| Formula | Space group | System | Method | Remark | Result |
|---|---|---|---|---|---|
| the aqueous cleavage of the Si-O bond of Si(OSiH3)2(CH3)-OSiH3 (a cluster model of a low-k organosilicate) by HF with H3O⁺ | - | 3 further explicit waters, etchant at 1 mol/L, its parts already together, associative path | DLPNO-CCSD(T)/CBS//B3LYP-D4 plus ωB97M-V/SMD solvation | this method missed its lab check; the change with temperature is unreliable | per-bond log10 TST rate (rate in s⁻¹) for 1 M preassociated etchant at T = 80 °C -3.1 |
| alpha-quartz silicon(IV) oxide | P3221, no. 154 | point defect Tc_Si, charge +1, spin 1, about C2 symmetry, nucleus: Tc with 4 O at 1.80 Å, part of the defect and with the most spin | HSE06 | not checked against measurements | ⁹⁹Tc quadrupole coupling χ = eQV_zz/h -12.6 MHz; asymmetry parameter of the electric-field-gradient (EFG) tensor 0.08 |
| α-In2Se3-type In2SeTe2 QL, atomic order Te-In-Se-In-Te (bottom first) | - | AbCaB stacking (octahedral metals, centred middle anion), cell fixed to the polar form | r2SCAN | not checked against measurements | total energy referenced to the polar state 419.43 meV per 5-atom cell |
| periodic bulk crystal of NiF2 | P42/mnm | etch reaction NiF2(s) + 2 HNMe2(g) → Ni(NMe2)2(g) + 2 HF(g) | HSE06-D3(BJ)//r2SCAN+rVV10 | only r2SCAN+rVV10 has a lab check's verdict; its electronic state is in doubt | overall reaction energy per removed atom 4.06 eV |
| amorphous mixed oxide of indium, gallium and zinc in the atomic proportions 2:1:3 | - | O atom (bonded to 2 In and 2 Zn; 3.29 Å from the defect) at interstitial H (charge +1; as a hydroxyl; nearest metals In at 2.5 Å, In at 2.7 Å, In at 2.8 Å, Zn at 2.9 Å and Zn at 3.1 Å) | r2SCAN | such values missed their lab check; a learned potential made the glass | ¹⁷O quadrupolar coupling constant C_Q -2.83 MHz; EFG tensor asymmetry 0.23 |
| gas-phase silylation Sc(Me-amd)Cp2 + Si2H6 → Sc(SiH3)Cp2 + SiH3N(C(CH3)(NCH3))(CH3) | - | Me-amd: N,N'-dimethylacetamidinate | ωB97X-D3(BJ) | - | r_Sc–Si (new bond in product 1) 2.69 Å; Sc-Si Mayer BO (bond formed, product 1) 0.87; Hirshfeld atomic charge of scandium in product 1 0.39 e; d(Si–N) of the new bond in the second product 1.76 Å; Mayer bond index for the Si-N bond formed in the second product 1.14; Si Hirshfeld charge (product 2) 0.32 e |
| fluorinated (0001)-oriented alpha-phase Al2O3, fluorine areal density 10.2×10¹⁴ cm⁻² | - | reaction Al(NMe3)* + NMe3(g) → Al(NMe3)2* at a top Al atom (originally bonded to 3 F and 3 O), on a reconstructed surface, cell area 1.37 nm² | RPBE//r2SCAN+rVV10 | not checked against measurements; a state may be metastable; the surface has many rebuilt forms, and lower ones may exist | ligand uptake energy (negative = exothermic) 0.16 eV |
| the intermediate in the aqueous cleavage of the Si-N bond of Si(CH2SiH3)(OH)2-NHSiH3 (a cluster model of SiCN) by HF with HCl | - | 3 further explicit waters, etchant at 1 mol/L, its parts already together, associative path; at this point: adduct | B3LYP-D4/C-PCM | - | Si–N(leaving group) distance 2.087 Å; new-bond length d(Si–F) 1.702 Å; angle of the new bond relative to the bond to the leaving group 175 ° |
| cubic carbon | Fd-3m, no. 227 | point defect Y_C, charge +2, spin 3/2, about C3v symmetry, nucleus: C with 4 C at 1.52 to 1.54 Å, 3.57 Å from the atom with the most spin, mean of 6 alike | PBEsol on HSE06 geometries | the ground state is unsure | isotropic ¹³C hyperfine coupling constant 3.95 MHz; b(¹³C) (where A∥ = a + 2b) 0.82 MHz; Voronoi atomic spin population ρ 0.017 electrons |
| surface reaction Rh(CH2CHCH2)3(ads) + H(ads) → Rh(CH2CHCH2)2(ads) + CH3CHCH2(ads) on Rh(111) | - | - | r2SCAN+rVV10//rev-vdW-DF2 | the same calculation in rev-vdW-DF2 missed its lab check; the barrier may be far too high, as the path may not begin at the reactant's lowest pose; only an estimate, as no saddle converged; the slab's lower magnetic state isn't used | ΔE‡ from the separately adsorbed reactants 1.03 eV |
| Mo_Mg-doped MgZnO2 (Pmc21) at 6.25% site fraction, 1.3×10²¹ Mo/cm³ | - | ordered alloy, periodic array of neutral dopants, at the undoped r2SCAN lattice, site symmetry 1, no spin-orbit coupling | TASK on r2SCAN geometries | not checked against measurements; another form is close in energy, and other methods may prefer it; its carriers are neither clearly free nor bound | lowest maj.-spin Mo d-level centroid in the CB, E − E_VBM 4.38 eV; lower edge of the lowest majority-spin Mo d band in the conduction band relative to the VBM 4.26 eV; majority-spin lowest Mo d band top in the conduction band, referenced to the valence band maximum 4.46 eV; occupancy f of the lowest Mo-d level in the CB (majority spin) 54 %; share on Mo of the lowest majority-spin Mo d level in the conduction band 60 % |
| ZB gallium monoarsenide | - | nearest-neighbor B_Ga–V_Ga pair, charge -2, spin 1/2, about Cs symmetry, nucleus: B with 4 As at 2.13 to 2.16 Å, part of the defect, 2.13 Å from the atom with the most spin | HSE06 | in a test radical the isotropic part was over 25% off the all-electron value | smallest-magnitude ¹¹B A-tensor principal component -5.91 MHz; middle ¹¹B hyperfine tensor eigenvalue (ordered by magnitude) -9.73 MHz; largest-magnitude principal value of the ¹¹B hyperfine tensor -10.1 MHz; core polarisation term of the ¹¹B isotropic HFCC 0.10 MHz |
| 5-coordinate surface site on α-AlF3(01-12) | - | reaction Al* + 3 F* + CF3COOH(g) → Al vacancy + AlF2(CF3COO)(g) + HF(g) at a top Al atom (originally bonded to 5 F), surface unit cell of 1.92 nm² | rev-vdW-DF2//r2SCAN+rVV10 | r2SCAN+rVV10 missed its lab check on which materials etch | overall reaction energy per removed atom 4.60 eV |
| HF/H3PO4 attack on the Si–O bond of Si(NH2)2(OH)–OSiH3 (SiON cluster model) in water | - | explicit solvation by 3 extra waters, 1 molar etchant in preassociated form, associative channel | r2SCAN-D4/SMD//B3LYP-D4 | this method missed its lab check | ΔG(separated reactants → adduct Int4) at 25 °C -80.2 kJ/mol; Gibbs free energy at 25 °C of adduct intermediate Int5 referenced to the infinitely separated reactants -69.6 kJ/mol; ΔG(TS6, Si–O cleavage) vs. separated reactants at 25 °C -45.9 kJ/mol; Gibbs free energy of the product complex relative to the separated reactants at 25 °C -83.7 kJ/mol |
| solution-phase reaction HF + Al(OH)2(NH2)(H2O) → NH3 + AlF(OH)2(H2O) (solvent: water) | - | pure water as a continuum only, non-dissociated solutes at 1 mol/L | LC-ωPBE-D3(BJ)/SMD//B3LYP-D4 | checked against only a few measurements; the continuum hydrates HF too weakly | ΔG_rxn at 25 °C -26.1 kJ/mol |
| α-gallium mononitride | - | nearest-neighbor As_N–Be_i pair, charge +2, atom: As with 4 Ga at 2.26 to 2.28 Å and 1 Be at 2.90 Å, part of the defect | PBEsol ΔSCF on r2SCAN geometries | such values missed their lab check | As 3d BE shift referenced to the arsenic-on-gallium defect with charge +2 -3.88 eV |
| an As vacancy near the interface of HfO2 on Ga-terminated GaAs(001) | - | 1.8 Å into the GaAs from interface 1, the upper cation-terminated (001) face of GaAs against HfO2, at a site bonded to 4 Ga | HSE06 | one site in one model; one charge is only metastable; includes a wider rearrangement of the stack; not converged with the cell's size; this method missed its lab check; includes rebonding | ET,vert(-1→-2) − EV(GaAs) 1.92 eV; relaxation energy after the vertical transition from charge -1 to -2 0.22 eV; ET,vert(-2→-1) − EV(GaAs) 1.17 eV; relaxation energy after the vertical transition from charge -2 to -1 0.53 eV; total mass-weighted displacement, -1/-2 19.0 amu^½ Å |
| amorphous Ga-Zn mixed oxide with a molar Ga-to-Zn ratio of 1:5 | - | Zn atom (bonded to 4 O at 1.94 to 2.02 Å) (the higher in coupling of 2 such), pristine, quenched model 6 | r2SCAN with semicore states | such values missed their lab check; a learned potential made the glass | ⁶⁷Zn NQCC (C_Q) 13.4 MHz |
| cubic zinc monoselenide | F-43m, no. 216 | substitutional Na on the Zn site at a perfect screw dislocation, b = 1/2⟨110⟩, ξ ∥ ⟨110⟩, lowest-energy core among those found, 16.0 Å of line per defect | dielectric-dependent r2SCAN hybrid on r2SCAN geometries | the same calculation in r2SCAN missed its lab check in Si; the core shifts or is rebuilt, so it depends on the defects' spacing | Eb to the dislocation (q = -1, Eb > 0 attractive) 0.90 eV |
| interstitial O at the Σ5 (310)[001] symmetric tilt grain boundary in bcc Mo | - | 0 K tensile test normal to the GB at fixed cross section, one O solute per 0.31 nm² of GB, bicrystal model with 52 sites, 5.2 Å smallest width and 13 Å GB spacing, elongation relative to the clean bicrystal, tension positive | RPBE | - | normal stress at 14.25% elongation 22.6 GPa |
| aqueous oxidation of the Si-Si bond of SiH(NH2)2-SiH3 (a cluster model of silicon-rich nitride) by HO2⁻ | - | extra explicit H2O: 3, etchant: 1 mol/L, reaction type: multistep oxidation | DLPNO-CCSD(T)/CBS//B3LYP-D4 plus ωB97M-V/SMD solvation | this method missed its lab check; the change with temperature is unreliable; probably overstates the barrier, as another protonated group would leave first | log10(k_Eyring/s⁻¹) per bond at 80 °C with 1 mol/L etchant 6.7 |
| amorphous In-Ga-Zn oxide (In:Ga:Zn = 2:3:1) | - | O atom (bonded to 1 In and 2 Ga; 2.71 Å from the defect) at interstitial H (charge +1; as a hydroxyl; nearest metals Ga at 2.5 Å, In at 2.6 Å, Ga at 2.7 Å, In at 2.9 Å and Ga at 2.9 Å) | r2SCAN | such values missed their lab check; a learned potential made the glass | ¹⁷O quadrupolar coupling constant C_Q 5.26 MHz; EFG tensor asymmetry 0.54 |
| gaseous SiCl3(hfac) | - | name: trichloro(hexafluoroacetylacetonato)silane | PBE0-D3(BJ)//ωB97X-D3(BJ) | not checked against measurements | VIE 10.50 eV; adiabatic ionization energy 9.83 eV; electron affinity at the fixed neutral geometry 1.51 eV; adiabatic electron affinity (AEA) 2.95 eV; anion VDE 3.76 eV |
| CH3CCHCCH2* → CH2CCHC* + CH3* on Co/Si-terminated CoSi2(110) | - | - | RPBE//rev-vdW-DF2 | - | reaction barrier measured from the adsorbed reactant 1.77 eV |
| cubic aluminium antimonide | F-43m, no. 216 | point defect Ca_Al, each chemical potential set to the energy per atom of the pure element | HSE06 | not checked against measurements | defect formation energy with EF halfway between the VBM and CBM 0.15 eV; equilibrium charge state for a mid-gap Fermi level -1 e; defect formation energy ΔHD,q (q = 0, EF = EV) 0.90 eV; defect formation energy ΔHD,q (q = -1, EF = EV) 1.03 eV |
| antiferrodistortive strontium titanium trioxide | - | substitutional vanadium on the Ti site, charge -1, spin 1, about C1 symmetry, nucleus: O with 1 Ti at 1.93 Å, 1 V at 1.96 Å and 4 Sr at 2.68 to 2.81 Å, 1.96 Å from the atom with the most spin | PBEsol on HSE06 geometries | some of the distortion may be the host's own | isotropic part of the ¹⁷O hyperfine tensor 2.80 MHz; anisotropic ¹⁷O hyperfine coupling constant b (A∥ = a + 2b) -1.60 MHz; ¹⁷O quadrupolar coupling constant CQ -1.19 MHz; Voronoi atomic spin population ρ 0.007 electrons |
| gaseous IrO | - | name: iridium monoxide | G0W0@ωB97X-D3(BJ)//ωB97X-D3(BJ) | not checked against measurements; a ground state's spin is unsure | ionisation energy of occupied level 1, counted from the highest, degenerate levels grouped 8.6 eV; ionisation energy of occupied level 2, counted from the highest, degenerate levels grouped 9.3 eV; ionisation energy of occupied level 3, counted from the highest, degenerate levels grouped 9.5 eV; ionisation energy of occupied level 4, counted from the highest, degenerate levels grouped 10.1 eV; ionisation energy of occupied level 5, counted from the highest, degenerate levels grouped 12.4 eV; ionisation energy of occupied level 6, counted from the highest, degenerate levels grouped 13.7 eV |
| Si(111) capped by a monolayer of F, one on each topmost Si | - | etch step (*Si)SiF3 + Cl(g) → *Si• + SiClF3(g) (Cl• breaking the last Si-Si back bond; once the site has reacted with 2 F2), surface unit cell of 1.15 nm² | rev-vdW-DF2//r2SCAN+rVV10 | r2SCAN+rVV10 missed its lab check on barriers; an adsorbed atom starts beneath the surface; semilocal DFT tends to lower or remove radicals' barriers | energy barrier from the adsorbed state 0.05 eV |
| monoclinic hafnium(IV) oxide | P21/c, no. 14 | nearest-neighbor Al_Hf–La_Hf pair, charge -1, spin 1/2, about C1 symmetry, nucleus: O with 1 O at 2.11 Å and 3 Hf at 2.12 to 2.15 Å, 2.11 Å from the atom with the most spin | r2SCAN on HSE06 geometries | this charge is never the stable one; in a test radical the isotropic part was over 25% off the all-electron value | isotropic part of the ¹⁷O hyperfine tensor -96.8 MHz; anisotropic ¹⁷O hyperfine coupling constant b (A∥ = a + 2b) -76.9 MHz |
| amorphous In-Zn mixed oxide with a molar In-to-Zn ratio of 1:2 | - | In atom (with a share of the trapped electrons; neighbours O at 2.06, 2.07, 2.23 and 2.27 Å; nearest metal In at 2.66 Å; 2.91 Å from the defect) at interstitial H (charge -1; as a hydroxyl; nearest metals Zn at 2.4 Å, Zn at 2.5 Å, In at 2.9 Å, Zn at 3.0 Å and In at 3.1 Å) | r2SCAN | a learned potential made the glass; it may ionize in a larger cell; metals trap two of the electrons, and in HSE06 such forms are almost never as stable as charge +1; includes a lasting rearrangement of the glass | defect-induced increase in the s-electron population of the atom's sphere 0.10 |
| CN adsorbed on Ir(211) precovered with 3.7 CHC per nm² | - | 1.09 nm² cell | RPBE//rev-vdW-DF2 | the same calculation in rev-vdW-DF2 missed its lab check on clean surfaces; the search may have missed a lower arrangement of the layer | formation energy E_f with respect to gaseous CH4, NH3 and H2 2.54 eV; adsorption energy relative to that on the clean surface (positive = destabilized) 0.22 eV |
| product complex of the gas-phase protolysis MnCp2 + CH3OH → Mn(CH3O)Cp + CpH | - | sextet | ωB97X-D3(BJ) | - | Hirshfeld charge of the first reactant fragment 0.26 e; Nα − Nβ on the first reactant fragment 4.84 |